formula & symmetry & functional & result \\
\hline
SrCaN$_4$ & C2, No. 5 & r2SCAN & nearest neighbours (N–N) 1.24 Å; nearest neighbours (Ca–N) 2.33 Å; nearest neighbours (Sr–N) 2.46 Å \\
C14H10N8S2 & P-1 & r²SCAN+rVV10 & nearest neighbours (C–H) 1.08 Å; nearest neighbours (N–N) 1.29 Å; nearest neighbours (C–N) 1.32 Å; nearest neighbours (C–C) 1.39 Å; nearest neighbours (C–S) 1.75 Å \\